Computed values

| Compound | Symmetry | Theory | Energy of mixing from InGa3O6 and InAl3O6 in the R3 structure [meV/atom] |
|---|---|---|---|
| GaAl2InO6 | R3, No. 146 | GGA-PBE | 0.887 |